DFT results

When the neutral Sc_Y defect (6-fold site) in orthorhombic ScY3O6 (space group Cmc2_1) (40 atoms/cell) is calculated with DD-RSH-CAM, the calculated widest gap near the Fermi level is 6.927 eV and the calculated gap between filled and empty levels is 6.927 eV.

We ran HSE06 on ilmenite-type ZnGeO3 and found that its calculated widest gap near the Fermi level is 4.364 eV and its calculated gap between filled and empty levels is 4.364 eV.

When orthorhombic SiCl2 (space group Pnma) is calculated with DD-r2SCANH, the calculated widest gap near the Fermi level is 4.101 eV and the calculated gap between filled and empty levels is 4.101 eV.

We ran GGA-PBEsol on a neutral Cu vacancy in Sr2UCu2S5 (space group C2/m) (30-atom cell) and found that its calculated widest gap near the Fermi level is 0.472 eV and its calculated gap between filled and empty levels is 0.000 eV.